Calculated properties

crystal & space group & system & theory & remark & result & experiment \\
\hline
KCuIr2S4 & P-3m1 & - & hybrid DFT (HSE06) & - & calculated direct band gap 2.45 eV; calculated energy gap including spin-orbit interaction 2.22 eV & - \\
cubic pyrochlore lead pyrotantalate & - & - & r2SCAN+rVV10 & - & mass per unit volume 9.66 g/cm3; energy above the lowest-energy combination of other phases 64 meV atom⁻¹; cohesive energy E_c 6.39 eV per atom & - \\
La7PmBi7IO32 & P1 & without spin polarization & DFT (r2SCAN) & - & mean atomic volume 14.8 Å³/atom & - \\
titanium monosilicide (TiSi) & I41/amd & (001) surface & DFT (r2SCAN) & - & vacuum work function 3.52 eV & - \\
Ta5NbIr4Pt2Al4Sb2 & C2 & - & DFT (r2SCAN) & - & mean atomic volume 18.7 Å³/atom & - \\
Mg3V2O8 & Cmce & - & DFT (PBEsol) & - & mass per unit volume 3.51 g/cm3; energy above the lowest-energy combination of other phases -25 meV atom⁻¹ & density = 3.473 g/cm³ (orthorhombic, calculated from unit cell, X-ray) \\
KLi5Nb6O12 & P63/mmc & - & DFT (r2SCAN) & - & mean atomic volume 10.0 Å³/atom & - \\
Ba2HfZrN4 & I-4 & - & DFT (r2SCAN) & - & mass per unit volume 6.46 g/cm3; energy above the lowest-energy combination of other phases 76 meV atom⁻¹; cohesive energy E_c 5.89 eV per atom & - \\
NdNiAl & P-62m & - & DFT (r2SCAN) & - & shear modulus 37 GPa; elastic modulus (E) 97 GPa & - \\
Ca2LaMoO5N & P21 & - & DFT (r2SCAN) & - & net spin moment 0.00 μ_B/atom & - \\
LaGd (20-21) surface & P63/mmc & - & DFT (r2SCAN) & - & vacuum work function 3.08 eV & - \\
Ti3Sn12TeO32 & Fmmm & element: Te & a learned potential, harmonic, on a structure that the potential relaxed and DFT didn't & - & MLIP-predicted lowest ω_opt(Γ) (< 0 if imaginary) 49 cm⁻¹; highest Γ-point phonon frequency without LO-TO splitting (machine-learning potential) 794 cm⁻¹; lowest cell-doubling zone-boundary phonon frequency (MLIP, imaginary modes shown as negative) 36 cm⁻¹; wavenumber of the largest imaginary mode from a machine-learned force field (written as negative, 0 if absent) 0 cm⁻¹; upper limit of the phonon spectrum predicted by an ML potential 802 cm⁻¹; average phonon frequency from a machine-learning interatomic potential 384 cm⁻¹ & - \\
Mg4Ir7Ge6 (111) surface & Im-3m & - & DFT (r2SCAN) & on (111), with the saddle 0.22 eV below the gas & r2SCAN activation energy for H2O dissociation from the gas phase 0.00 eV & - \\
ReIr4 & I4/m & - & DFT (r2SCAN) & - & net spin moment 0.00 μ_B/atom & - \\
Ho2Ni2Cu (112) surface & Immm & without spin polarization & DFT (r2SCAN) & - & vacuum work function 3.39 eV & - \\
Zr5Si6Se4 & P4/n & - & DFT (r2SCAN) & - & mean atomic volume 18.6 Å³/atom & - \\
Si3P4 (010) surface & Pmn21 & - & DFT (r2SCAN) & - & surface energy per unit area 0.72 J/m^2 & - \\
gadolinium orthogallate (GdGaO3) & Pnma & - & DFT (r2SCAN) & without LO-TO splitting & maximum zone-center phonon frequency (no LO-TO splitting) 671 cm⁻¹ & - \\
NiW2O6 & P42/mnm & - & DFT (r2SCAN) & - & net spin moment 0.00 μ_B/atom & - \\
Na3SrNb4O12 & Im-3 & - & DFT (r2SCAN) & - & formation energy from the elements -2.86 eV per atom & - \\
Sc2Ge3Br12 & P31m & without spin polarization & r2SCAN+rVV10 & - & mean atomic volume 29.9 Å³/atom & - \\
B20 RuGe & P213 & (100) surface & RPBE & - & RPBE-calculated hydrogen adsorption energy ΔE_H* -0.08 eV; RPBE-calculated sulfur adsorption energy ΔE_S* -0.71 eV; DFT-RPBE ΔΔE_ads(H − S) 0.62 eV & - \\
Na16Hg3Te8 & I4/mmm & neutral Te vacancy & r2SCAN+rVV10 & - & net moment change per monovacancy (ΔM_vac) 0.00 μ_B & - \\
Fe10Pd17Al3 & Cmm2 & - & DFT (r2SCAN) & - & mass per unit volume 9.70 g/cm3; energy above the lowest-energy combination of other phases 36 meV atom⁻¹; cohesive energy E_c 4.54 eV per atom; DOS at E_F 0.53 per eV per atom & - \\